{"formula": "Ca₆MgRh₂", "sg": "Immm, no. 71", "xc": "r2SCAN", "ρλ product along the least favorable axis [×10⁻¹⁶ Ω m²]": 47.2}
{"formula": "Cu₂ZnSiSeS₃", "sg": "Cm, no. 8", "xc": "r2SCAN", "rms vibrational amplitude of Si in the a direction at 298 K [Å]": 0.081, "b-axis RMS displacement of Si at 298 K [Å]": 0.082, "Si c-axis RMS displacement at 298 K [Å]": 0.081, "rms vibrational amplitude of Se in the a direction at 298 K [Å]": 0.084, "b-axis RMS displacement of Se at 298 K [Å]": 0.095, "Se c-axis RMS displacement at 298 K [Å]": 0.091}
{"formula": "Sr2IrPd3As4", "sg": "P-4m2", "xc": "r2SCAN", "Vzz at the Ir nucleus [×10²¹ V/m²]": -5.52, "η of the EFG at Ir": 0.00}
{"formula": "cuprous nitride", "sg": "Pm3̄m, no. 221", "case": "r2SCAN-optimized structure", "xc": "G0W0 from r2SCAN, plus r2SCAN's shift by spin-orbit coupling", "computed band gap [eV]": 0.68, "experimental value": "optical gap = 1.92 eV (anti-ReO3, UV-vis absorption)"}
{"formula": "MnPd4Pt4", "sg": "I4/mmm", "xc": "r2SCAN + SOC", "mL(Mn) with spins along the c direction [μ_B]": 0.027, "mL(Pd) with spins along the c direction [μ_B]": 0.015, "mL(Pt) with spins along the c direction [μ_B]": 0.058, "orbital magnetic moment of manganese with spins along [110] [μ_B]": 0.029, "orbital magnetic moment of palladium with spins along [110] [μ_B]": 0.012, "orbital magnetic moment of platinum with spins along [110] [μ_B]": 0.068}
{"formula": "RbNaOsO₄", "sg": "I4̄, no. 82", "xc": "r2SCAN", "Vzz at the Os nucleus [×10²¹ V/m²]": 24.4, "η of the EFG at Os": 0.00, "magnitude of the Os quadrupole coupling constant [MHz]": 508, "highest NQR transition frequency for Os [MHz]": 254}
{"formula": "ZnAs₂(100) (P2₁/c) grown on BiI₃(011̄2) (R3̄)", "xc": "r2SCAN+rVV10 with HSE06 band edges", "remark": "this method missed its lab check", "Ec(film) - Ec(substrate) [eV]": 0.73}
{"formula": "Cu₃Au₂", "sg": "Immm, no. 71", "xc": "r2SCAN", "Vzz at the Au nucleus [×10²¹ V/m²]": -9.38, "η of the EFG at Au": 0.90, "magnitude of the Au quadrupole coupling constant [MHz]": 124, "highest NQR transition frequency for Au [MHz]": 69.9}